Calculated properties

## cubic cadmium sulphide (space group F-43m), Ag on the Cd site (AgCd)
DFT-HSE06 results
remark: this charge state isn't settled
r_min(Ag–S), charge state q = +1: 2.41 Å
magnitude of the Ag displacement from its lattice site for defect charge +1: 0.90 Å